Simulation summary

intermetallic WMoIrAg (Pmm2), [100] axis strained by +1.6%, remaining dimensions unchanged; LDA; average distance from each atom to its closest neighbor: 2.741 angstrom; shortest bond length from Mo to its first coordination sphere: 2.736 angstrom; longest Mo bond length in the first coordination shell: 2.834 angstrom
Zn2HfGeO6 (R3), in the unit cell of Zn2HfSnO6; PBEsol; average distance from each atom to its closest neighbor: 1.985 angstrom; mean bond length between the Ge site and its 6 nearest neighbours: 1.959 angstrom
NbAs (niobium arsenide) (I4_1md), [001] axis strained by +3.6%, remaining dimensions unchanged; PBEsol; average distance from each atom to its closest neighbor: 2.630 angstrom; shortest bond length from As to its first coordination sphere: 2.630 angstrom; longest As bond length in the first coordination shell: 2.637 angstrom
TiFe3B4 (titanium iron boride) (Pm), in the unit cell of MnFe3B4; PBE; average distance from each atom to its closest neighbor: 1.942 angstrom; mean bond length between the Ti site and its 7 nearest neighbours: 2.240 angstrom
TiTaRu2Si4 (titanium tantalum ruthenium silicide) (P2/m), in the unit cell of TiTaNi2Si4; PBE; average distance from each atom to its closest neighbor: 2.486 angstrom; mean bond length between the Ru site and its 6 nearest neighbours: 2.490 angstrom
intermetallic MnFePd3Co3 (P2/m), +4.5% (010) biaxial strain, out-of-plane dimension fixed; PBEsol; average distance from each atom to its closest neighbor: 2.631 angstrom; shortest bond length from Fe to its first coordination sphere: 2.639 angstrom; longest Fe bond length in the first coordination shell: 2.743 angstrom
GaAlAsSb (P3m1), [1-100] axis strained by +3.6%, remaining dimensions unchanged; PBE; average distance from each atom to its closest neighbor: 2.569 angstrom; shortest bond length from As to its first coordination sphere: 2.510 angstrom; longest As bond length in the first coordination shell: 2.636 angstrom
pyrite-type NiS2, +2% (001) biaxial strain, out-of-plane dimension fixed; PBEsol; average distance from each atom to its closest neighbor: 2.167 angstrom; shortest bond length from Ni to its first coordination sphere: 2.322 angstrom; longest Ni bond length in the first coordination shell: 2.372 angstrom
W2F5 (C2/c), on the lattice of Cr2F5; PBE (remark: doubtful: the cells may be in different spin or electronic states, so their differences needn't come from the stated change); average distance from each atom to its closest neighbor: 2.038 angstrom; average first-shell bond length around the W site: 2.080 angstrom
Ruddlesden-Popper Sr2TiO4 (I4/mmm), +1.5% (100) biaxial strain, out-of-plane dimension fixed; r2SCAN; average distance from each atom to its closest neighbor: 2.134 angstrom; shortest bond length from Ti to its first coordination sphere: 1.944 angstrom; longest Ti bond length in the first coordination shell: 2.000 angstrom
Nb2ZrO6 (niobium zirconium oxide) (Immm), -2.25% (001) biaxial strain, out-of-plane dimension fixed; PBE; average distance from each atom to its closest neighbor: 2.133 angstrom; shortest bond length from O to its first coordination sphere: 2.126 angstrom; longest O bond length in the first coordination shell: 2.528 angstrom
Sr2HfTiO6 (strontium hafnium titanium oxide) (P4/mmm), -2.4% (001) biaxial strain, out-of-plane dimension fixed; PBEsol; average distance from each atom to its closest neighbor: 2.098 angstrom; shortest bond length from Ti to its first coordination sphere: 1.892 angstrom; longest Ti bond length in the first coordination shell: 2.009 angstrom
ScBiO2Te (I4mm), in the unit cell of ScBiO2Se; PBE; average distance from each atom to its closest neighbor: 2.370 angstrom; mean bond length between the Te site and its 22 nearest neighbours: 3.535 angstrom
PbZn4S4Se (R3m), in the unit cell of CdZn4S4Se; PBEsol; average distance from each atom to its closest neighbor: 2.339 angstrom; mean bond length between the Pb site and its 4 nearest neighbours: 2.728 angstrom
HfTi3O8 (Cm), +3.6% shear strain between [001] and [010]; PBEsol; average distance from each atom to its closest neighbor: 1.866 angstrom; shortest bond length from Ti to its first coordination sphere: 1.761 angstrom; longest Ti bond length in the first coordination shell: 2.178 angstrom
CdZnGa4O8 (cadmium zinc gallium oxide) (F-43m), in the unit cell of CdZnIn4O8; PBE; average distance from each atom to its closest neighbor: 2.162 angstrom; mean bond length between the Ga site and its 6 nearest neighbours: 2.154 angstrom
Cu2CdSnO4 (copper cadmium tin oxide) (P312), +3% (10-10) biaxial strain, out-of-plane dimension fixed; PBEsol; average distance from each atom to its closest neighbor: 1.948 angstrom; shortest bond length from O to its first coordination sphere: 1.823 angstrom; longest O bond length in the first coordination shell: 1.903 angstrom
K4AlTaCl12 (potassium aluminum tantalum chloride) (R-3m), +2.4% (10-10) biaxial strain, out-of-plane dimension fixed; PBEsol; average distance from each atom to its closest neighbor: 2.512 angstrom; shortest bond length from K to its first coordination sphere: 3.051 angstrom; longest K bond length in the first coordination shell: 3.562 angstrom
PbSiCSn (R3m), in the unit cell of GeSiCSn; rev-vdW-DF2; average distance from each atom to its closest neighbor: 2.245 angstrom; average first-shell bond length around the Pb site: 2.737 angstrom
AgAuSe (silver gold selenide) (Pnma), in the unit cell of AgTlSe; PBE; average distance from each atom to its closest neighbor: 2.552 angstrom; mean bond length between the Au site and its 14 nearest neighbours: 3.631 angstrom
intermetallic Al2PdAu (Fm-3m); LDA; average distance from each atom to its closest neighbor: 2.668 angstrom; a-axis lattice constant: 6.161 angstrom; mean bond length between the Al site and its 8 nearest neighbours: 2.668 angstrom
Mo6SnS8 Chevrel phase, +1.6% (10-10) biaxial strain, out-of-plane dimension fixed; PBEsol; average distance from each atom to its closest neighbor: 2.431 angstrom; shortest bond length from Mo to its first coordination sphere: 2.383 angstrom; longest Mo bond length in the first coordination shell: 2.757 angstrom
cubic perovskite BaTiO3, +2% (001) biaxial strain, out-of-plane dimension fixed; PBE; average distance from each atom to its closest neighbor: 2.205 angstrom; shortest bond length from Ba to its first coordination sphere: 2.881 angstrom; longest Ba bond length in the first coordination shell: 2.909 angstrom
TaVO5 (tantalum vanadium oxide) (I4mm), in the unit cell of TaNbO5; PBEsol; average distance from each atom to its closest neighbor: 1.866 angstrom; mean bond length between the V site and its 5 nearest neighbours: 1.857 angstrom